Simulation summary

a mean-field microkinetic model on RPBE//rev-vdW-DF2 (worse than guessing on published processes) predicts that thermal (plasma-free) ALD of Mo on Mo(110), MoI4 + B2H6 chemistry (doses: 10 Pa for 2 s then 100 Pa for 10 s, with 5 s purges) (remark: this model missed its lab check; no growth of Mo, with solid MoB2 favoured; that may be false, as this functional puts deposition too far uphill; not yet steady) has a net Mo deposition per ALD cycle at 100 °C of 0.0099 atoms/nm².